Mo$_{3}$Nb$_{3}$Ge$_{2}$Si (P$\bar{6}$2m, #189) by LDA -> density of states within about 0.2 eV of the Fermi level 0.404 states/eV per atom
Ga$_{2}$BaSb (P4mm, #99) by r2SCAN+D3(BJ) -> density of states within about 0.2 eV of the Fermi level 0.301 states/eV per atom, mean Fermi velocity 5.348 10⁵ m/s
AgAuSc (I4mm, #107), -2% strain applied along the [110] axis by HSE12s -> density of states within about 0.2 eV of the Fermi level 0.283 states/eV per atom, mean Fermi velocity 6.682 10⁵ m/s, energy relative to the unstrained cell 4.591 meV/atom, uniaxial stress, positive in tension -4.006 GPa
NaCl-type WN by HSE06 -> density of states within about 0.2 eV of the Fermi level 0.528 states/eV per atom, mean Fermi velocity 9.978 10⁵ m/s